Simulation summary

La2ScAlO6 (space group I4/m), +1% biaxial strain in the (001) plane | MACE-MPA-0 (machine-learned potential) | energy relative to the unstrained cell: 2.212 meV/atom | mean in-plane stress, positive in tension: 2.837 GPa
lanthanum rhenium oxide La3Re2O10 (space group C2/m, #12), -2.25% biaxial strain in the (001) plane | SevenNet-l3i5 (machine-learned potential) | energy relative to the unstrained cell: 6.609 meV/atom | mean in-plane stress, positive in tension: -3.454 GPa
SnSi2O6 (space group C2, #5), -0.8% biaxial strain in the (001) plane | SevenNet-0+D3(BJ) (machine-learned potential) | energy relative to the unstrained cell: 0.354 meV/atom | mean in-plane stress, positive in tension: -0.508 GPa
GeSi2O6 (space group C2, #5), +2.4% biaxial strain in the (001) plane, other dimensions held | rigid-ion Morse (force field) | energy relative to the unstrained cell: 3.547 meV/atom | mean in-plane stress, positive in tension: 1.638 GPa
magnesium zinc oxide MgZnO2 (space group R-3m, #166), -2.4% biaxial strain in the (0001) plane | PBEsol | energy relative to the unstrained cell: 13.27 meV/atom | mean in-plane stress, positive in tension: -9.445 GPa
bismuth selenide Bi3Se4 (space group R-3m, #166), -0.8% uniaxial strain along [1-100] | GFN1-xTB (tight binding) | energy relative to the unstrained cell: -0.653 meV/atom | uniaxial stress, positive in tension: 0.604 GPa
cobalt nickel silicide CoNiSi4 (space group R-3m, #166), +4.5% uniaxial strain along [0001], other dimensions held | PBE (remark: doubtful) | energy relative to the unstrained cell: 21.56 meV/atom
In4PAs2Sb (space group R3m, #160), -0.75% biaxial strain in the (0001) plane | PBE | energy relative to the unstrained cell: 1.084 meV/atom | mean in-plane stress, positive in tension: -0.761 GPa
Mo4S4SeTe3 (space group P3m1), +1% biaxial strain in the (0001) plane, other dimensions held | rev-vdW-DF2 | energy relative to the unstrained cell: 2.603 meV/atom | mean in-plane stress, positive in tension: 2.121 GPa
WO3 (space group Pm-3m), -0.5% uniaxial strain along [110] | PBEsol | energy relative to the unstrained cell: 0.280 meV/atom | uniaxial stress, positive in tension: -1.154 GPa
GaAlNAs (space group P3m1, #156), +2% biaxial strain in the (0001) plane | SevenNet-0 (machine-learned potential) | energy relative to the unstrained cell: 5.531 meV/atom | mean in-plane stress, positive in tension: 2.589 GPa
CoNiGeSi (space group Pmn2_1, #31), -3.6% biaxial strain in the (001) plane | PET-OMat-S (machine-learned potential) | energy relative to the unstrained cell: 27.11 meV/atom | mean in-plane stress, positive in tension: -9.782 GPa
zinc-blende gallium arsenide (space group F-43m, #216), -0.75% biaxial strain in the (001) plane | PET-OMat-S (machine-learned potential) | energy relative to the unstrained cell: 0.928 meV/atom | mean in-plane stress, positive in tension: -0.809 GPa
barium hafnium oxide Ba4HfO6 (space group R-3c, #167), +1% uniaxial strain along [0001] | PBEsol | energy relative to the unstrained cell: 0.900 meV/atom | uniaxial stress, positive in tension: 1.712 GPa
indium gallium aluminum phosphide In2GaAlP4 (space group I-4, #82), -2% biaxial strain in the (100) plane | PET-MAD-S 1.6 (machine-learned potential) | energy relative to the unstrained cell: 5.694 meV/atom | mean in-plane stress, positive in tension: -2.103 GPa
Ti8Si5Ge3 (space group C2/m, #12), -3% biaxial strain in the (100) plane | MACE-MPA-0 (machine-learned potential) (remark: doubtful) | energy relative to the unstrained cell: 9.651 meV/atom | mean in-plane stress, positive in tension: -3.926 GPa
NbP (space group I41md), -1% biaxial strain in the (110) plane | PET-OMat-S (machine-learned potential) | energy relative to the unstrained cell: 4.251 meV/atom | mean in-plane stress, positive in tension: -4.298 GPa
BST50 (space group Fm-3m, #225), +3% biaxial strain in the (001) plane, other dimensions held | WC | energy relative to the unstrained cell: 27.30 meV/atom | mean in-plane stress, positive in tension: 10.99 GPa
zirconium niobium carbide Zr3NbC4 (space group R-3m, #166), +1% biaxial strain in the (0001) plane | PET-OMat-S (machine-learned potential) | energy relative to the unstrained cell: 3.666 meV/atom | mean in-plane stress, positive in tension: 4.614 GPa
intermetallic PtCuAl3 (space group P3m1, #156), -1% biaxial strain in the (0001) plane | PET-OMAD-S (machine-learned potential) | energy relative to the unstrained cell: 2.479 meV/atom | mean in-plane stress, positive in tension: -2.629 GPa
cadmium magnesium zinc oxide CdMg2ZnO4 (space group Amm2, #38), +2.4% biaxial strain in the (001) plane | PET-OMAD-S (machine-learned potential) | energy relative to the unstrained cell: 7.729 meV/atom | mean in-plane stress, positive in tension: 3.789 GPa
indium gallium nitride InGa2N3 (space group Cm, #8), +2% biaxial strain in the (100) plane, other dimensions held | PBE | energy relative to the unstrained cell: 11.48 meV/atom | mean in-plane stress, positive in tension: 6.819 GPa
Tl3ClBr2 (space group P-6m2), -1.2% biaxial strain in the (0001) plane | PET-MAD-S 1.6 (machine-learned potential) | energy relative to the unstrained cell: 0.793 meV/atom | mean in-plane stress, positive in tension: -0.295 GPa
tin silicide SnSi2 (space group Imm2, #44), +2.25% shear strain between [010] and [001] | PBE | energy relative to the unstrained cell: 2.129 meV/atom | shear stress: 1.207 GPa